Q: What does MACE-MPA-0 (machine-learned potential) give for MgSrCs2Br6 [No. 225]?
A: The longitudinal acoustic velocity (polycrystalline average) is 2.971 km s⁻¹, the transverse elastic wave velocity in the polycrystal is 1.608 km s⁻¹ and the Debye temperature Θ_D from the average sound velocity is 159.6 K.

Q: What does TM give for Al3Ru2Mg [No. 123] (remark: doubtful: it includes the strain energy of another functional's geometry)?
A: The ΔH_f is -0.50 eV per atom.